DFT results

Sc<sub>3</sub>Sb<sub>2</sub>Se in Immm, under uniaxial strain of -3.6% in the [100] direction, other dimensions fixed by HSE06 hybrid DFT → frequency of the lowest Γ-point optical mode (negative values denote imaginary frequencies) 62.13 cm⁻¹